Task: estimate the r²SCAN+U result for Ba3HfV2O9 (C2).
Answer: Ba-projected ⟨ω_ph⟩ 117 cm-1, Hf-projected ⟨ω_ph⟩ 161 cm-1, V-projected ⟨ω_ph⟩ 300 cm-1 and O-projected ⟨ω_ph⟩ 392 cm-1

Q: What does r2SCAN give for SrSi7P10 (P1)?
A: The Sr-projected ⟨ω_ph⟩ is 59 cm-1, the Si-projected ⟨ω_ph⟩ is 351 cm-1 and the P-projected ⟨ω_ph⟩ is 292 cm-1.

Q: What does r²SCAN+U give for FeO8P2Zn2 (P-1)?
A: The Zn-projected ⟨ω_ph⟩ is 189 cm-1, the Fe-projected ⟨ω_ph⟩ is 189 cm-1, the P-projected ⟨ω_ph⟩ is 646 cm-1 and the O-projected ⟨ω_ph⟩ is 511 cm-1.

Q: What does r²SCAN+rVV10 give for K2Cd(SeCN)4·2H2O (C2/c)?
A: The Se-projected ⟨ω_ph⟩ is 129 cm-1.

Task: estimate the r2SCAN result for Cu2GaMnSe4 (I-42m).
Answer: Cu-projected ⟨ω_ph⟩ 130 cm-1, Mn-projected ⟨ω_ph⟩ 170 cm-1, Ga-projected ⟨ω_ph⟩ 168 cm-1 and Se-projected ⟨ω_ph⟩ 154 cm-1

Q: What does r2SCAN give for LuOPZn (R-3m)?
A: The Lu-projected ⟨ω_ph⟩ is 120 cm-1, the Zn-projected ⟨ω_ph⟩ is 150 cm-1, the P-projected ⟨ω_ph⟩ is 292 cm-1 and the O-projected ⟨ω_ph⟩ is 399 cm-1.

Q: What does r2SCAN give for C18Mn13Y10 (I-43m)?
A: The average phonon wavenumber is 365 cm-1, the Θ_D from the first moment of the phonon DOS is 699 K, the widest gap in the phonon density of states is 464 cm-1, the zero-point energy (ZPE) is 67.8 meV atom⁻¹ and the specific heat at constant volume at 298 K is 0.429 J g⁻¹ K⁻¹.

Task: estimate the r²SCAN+rVV10 result for ordered CdTe0.5Se0.5 (P-4m2).
Answer: Cd-projected ⟨ω_ph⟩ 97 cm-1, Te-projected ⟨ω_ph⟩ 111 cm-1 and Se-projected ⟨ω_ph⟩ 142 cm-1

Task: estimate the r²SCAN+rVV10 result for AgInSbSe4 (Imma).
Answer: Ag-projected ⟨ω_ph⟩ 82 cm-1, In-projected ⟨ω_ph⟩ 105 cm-1, Sb-projected ⟨ω_ph⟩ 111 cm-1 and Se-projected ⟨ω_ph⟩ 131 cm-1

Task: estimate the r2SCAN result for tetragonal WSi2 (I4/mmm).
Answer: W-projected ⟨ω_ph⟩ 172 cm-1 and Si-projected ⟨ω_ph⟩ 335 cm-1

Q: What does r2SCAN give for Ba2CuLa4O10Pt (Cmmm)?
A: The Ba-projected ⟨ω_ph⟩ is 85 cm-1, the La-projected ⟨ω_ph⟩ is 142 cm-1, the Cu-projected ⟨ω_ph⟩ is 222 cm-1, the Pt-projected ⟨ω_ph⟩ is 154 cm-1 and the O-projected ⟨ω_ph⟩ is 344 cm-1.

Task: estimate the r2SCAN result for Al2B2CaO7 (R-3c).
Answer: Ca-projected ⟨ω_ph⟩ 213 cm-1, Al-projected ⟨ω_ph⟩ 485 cm-1, B-projected ⟨ω_ph⟩ 918 cm-1 and O-projected ⟨ω_ph⟩ 513 cm-1